Calculated properties

cadmium mercury oxide (Cd2HgO3) (No. 166), (11-20) facet, 3.4 Å thick layer; DFT-HSE06; electron affinity χ: 3.71 eV
Mg2YPd (Cmcm); DFT-PBEsol; min. optical phonon freq. at Γ (imag. as negative): 71.86 cm-1
ScRuPtSn intermetallic (No. 119), substitutional Ge impurity at the Sn site (GeSn), 1 out of 8; TM (remark: doubtful: it includes the strain energy of another functional's geometry); substitution energy: 0.34 eV
VRhMn2Se8 (P-1); rev-vdW-DF2; average distance from V to its 6 nearest neighbors: 2.492 Å
Heusler NbCo2Al, substitutional Ni impurity at the Co site (NiCo), 1 out of 16; HSEsol; DOS near EF (about ±0.4 eV): 0.138 states/eV per atom; spin polarisation near the Fermi level: 72.27 %; net spin magnetic moment per cell: 17 μB; max. atomic spin moment ms: 1.492 μB
scandium zirconium tin carbide (ScZrSnC) (No. 187); PET-OMAD-S (machine-learned potential) (remark: without LO-TO splitting); ω_max(Γ): 504 cm-1
ordered Mg0.5Cd0.5Zr3 (No. 65); SevenNet-0 (machine-learned potential); E_f: 0.00 eV/atom
vanadium molybdenum antimonide (VMoSb4) (No. 8), substitutional Bi impurity at the Sb site (Bi_Sb) (next to 2 Mo, 3 Sb and 1 V), 1 out of 24; DFT-PBEsol; substitution energy: 0.68 eV
HfCoSi (Pnma), (001) surface, 10.5 Å film; DFT-HSE06; computed electronic band gap: 0.00 eV
tin sesquiselenide (Sn2Se3) (No. 62), (001) facet, 7.1 Å thick layer; GLLB-SC; computed minimum direct band gap: 1.495 eV
RaI4 (P-1), Te substituting for I (site 2 of 4), 1 in 24; DFT-r2SCAN (remark: doubtful: the cells may differ in a second way, such as a distortion that only some of them made, so their differences needn't come from the stated change); length of lattice vector a: 6.300 Å; b lattice parameter: 8.681 Å; c-axis lattice parameter: 9.438 Å; volume change per atom: 4.444 %
potassium bisulfide (KHS) (No. 160), (11-20) facet, 4.9 Å thick layer; DFT-HSE06; surface energy σ: 0.20 J/m²
strontium bismuth sulfide (Sr3BiS4) (No. 139), (100) facet, 15.0 Å thick layer; r2SCAN+SOC; E_vac − EF: 2.54 eV
(100) CdHg2Se2Te surface (No. 36), 13.2 Å thick layer; r2SCAN+D3(BJ)-ATM (remark: doubtful: it includes the strain energy of another functional's geometry); surface energy σ: 0.24 J/m²
trizinc diantimonide (Zn3Sb2) (No. 2), (100) facet, 4.2 Å thick layer; DFT-PBEsol; surface energy σ: 0.38 J/m²
ScAsO3 (No. 160); HSE12s; computed electronic band gap: 5.81 eV